Simulation summary

When the band of the C-C stretch of CH2 bonded to C and Si (mixed with the C-C stretch of CH3 bonded to C; rock of CH3 bonded to C; one mode per cell) at the reacting site after the step O-H* + O-Si(nPr)Cl2* → (O)2Si(nPr)Cl* + HCl (earlier: Si(nPr)Cl3 binds at O-H and loses Cl as HCl) on SiO2 (amorphous, surface OH: 4.1 nm⁻²) (cell area 1.5 nm²) is calculated with rev-vdW-DF2 (remark: not checked against measurements; one small patch, and a learned potential made the glass; the product may have lower forms), the infrared intensity (per cell, field normal to the surface) is 0.7 km/mol.